First-principles data

compound  space group  method  computed highest occupied to lowest unoccupied eigenvalue gap [eV]
orthorhombic In4PAs2Sb  Amm2  PBE+D3(BJ)  0.000